Calculated properties

crystal & symmetry & system & method & remark & result \\
\hline
rhombohedral KO₃Ru & R3̄ & - & DFT-PBEsol & - & mean density of states in a window of roughly ±0.4 eV centred on EF 0.534 states/eV per atom \\
Zr6AuSn & Pm-3 & - & r2SCAN+SOC & - & mean density of states in a window of roughly ±0.4 eV centred on EF 0.797 states/eV per atom \\
monoclinic O₅OsPRu & C2/c & - & DFT-HSE06 & - & mean density of states in a window of roughly ±0.4 eV centred on EF 0.051 states/eV per atom \\
orthorhombic Au₅MnZn₂ & Pbam & neutral Au-site vacancy (VAu) (site 1 of 3), 32-site supercell & DFT-PBEsol & - & mean density of states in a window of roughly ±0.4 eV centred on EF 0.395 states/eV per atom; spin polarization near the Fermi level -18.64 %; net spin magnetisation per cell 15.67 μB; maximum site-projected spin moment 3.878 μB \\
tetragonal CFeLa₂Zn & P4/mmm & Zn-site Cd (CdZn), 1 of 6 replaced & MGGAC & doubtful: the cells may be in different spin or electronic states, so their differences needn't come from the stated change & mean density of states in a window of roughly ±0.4 eV centred on EF 0.748 states/eV per atom \\
orthorhombic Sc₂SiZn₃ & Fmmm & neutral Zn-site vacancy (VZn) (site 2 of 2), 36-site supercell & vdW-DF2 & - & mean density of states in a window of roughly ±0.4 eV centred on EF 0.572 states/eV per atom \\
orthorhombic GaGeSrZn₂ & Fmm2 & - & DFT (LDA) & - & mean density of states in a window of roughly ±0.4 eV centred on EF 0.240 states/eV per atom \\
tetragonal Al₄Au₃Ca₂In & P4̄m2 & In-site Hg (HgIn), 1 of 4 replaced & DFT-r2SCAN & - & mean density of states in a window of roughly ±0.4 eV centred on EF 0.387 states/eV per atom \\
Zn3Al2Si3N8 & Pm & - & DFT-r2SCAN & - & mean density of states in a window of roughly ±0.4 eV centred on EF 0.106 states/eV per atom \\
hexagonal As₂CuPdSr₂ & P6̄m2 & neutral As on the Cu site (AsCu), 24-site supercell & DFT-PBEsol & doubtful & mean density of states in a window of roughly ±0.4 eV centred on EF 0.260 states/eV per atom \\
cubic PS₈V₄ & F4̄3m & neutral S-site vacancy (v_S) (4-fold site), 26-site supercell & DFT (LDA) & - & mean density of states in a window of roughly ±0.4 eV centred on EF 0.652 states/eV per atom; spin polarization near the Fermi level 0.95 %; net spin magnetisation per cell 2.306 μB; maximum site-projected spin moment 0.545 μB \\
orthorhombic PRuTa & Pnma & - & vdW-DF & - & mean density of states in a window of roughly ±0.4 eV centred on EF 0.348 states/eV per atom \\
YbHg & Pm-3m & - & optPBE-vdW & doubtful & mean density of states in a window of roughly ±0.4 eV centred on EF 0.527 states/eV per atom \\
Ta6GeSe11 & P31m & middle pair & rVV10 & - & mean density of states in a window of roughly ±0.4 eV centred on EF 0.728 states/eV per atom; pair interaction energy (negative = attractive) -0.055 eV \\
orthorhombic AgRh₂Y₅ & Fmmm & - & DFT (LDA) & - & mean density of states in a window of roughly ±0.4 eV centred on EF 0.933 states/eV per atom \\
tetragonal Au₂PtZn & P4mm & - & DFT-PBEsol & - & mean density of states in a window of roughly ±0.4 eV centred on EF 0.300 states/eV per atom; polycrystalline shear modulus in the Voigt-Reuss-Hill approximation 40.45 GPa; Young's modulus E in the Hill approximation 113.0 GPa; C11 261.1 GPa; C12 130.2 GPa; C13 165.8 GPa \\
orthorhombic Al₇Cu₃Ni₄ & Amm2 & Ni-site Zn (ZnNi) (site 3 of 4), dopant: Zn, 25% & DFT (LDA) & - & mean density of states in a window of roughly ±0.4 eV centred on EF 0.300 states/eV per atom \\
AuCuSi2 & P2/m & neutral Si-on-Cu antisite, 32-atom cell & DFT-PBEsol & - & mean density of states in a window of roughly ±0.4 eV centred on EF 0.230 states/eV per atom \\
trigonal AsCo₆P₅Ta₃ & P31m & mid pair & DFT-HSE06 & - & mean density of states in a window of roughly ±0.4 eV centred on EF 0.372 states/eV per atom \\
cubic SnTi₃ & Pm3̄m & Ti-site Sc (ScTi), 1 of 24 replaced & DFT-r2SCAN & - & mean density of states in a window of roughly ±0.4 eV centred on EF 1.330 states/eV per atom \\
rhombohedral AgPt₃Sc₄ & R3̄m & - & DFT-HSE06 & - & mean density of states in a window of roughly ±0.4 eV centred on EF 0.470 states/eV per atom \\
cubic Mn₄NbW & F4̄3m & neutral Nb on the W site (NbW), 24-site supercell & DFT-r2SCAN & - & mean density of states in a window of roughly ±0.4 eV centred on EF 0.967 states/eV per atom; spin polarization near the Fermi level 36.16 %; net spin magnetisation per cell 25.07 μB; maximum site-projected spin moment 1.880 μB \\
KBa3Nb4O12 & P4/mmm & N substituting for O (site 3 of 3), 1 in 24 & DFT-PBEsol & - & mean density of states in a window of roughly ±0.4 eV centred on EF 0.201 states/eV per atom \\
PdAl3 & P21/m & Zn substituting for Al (3-fold site), 1 in 36 & DFT-PBEsol & - & mean density of states in a window of roughly ±0.4 eV centred on EF 0.262 states/eV per atom \\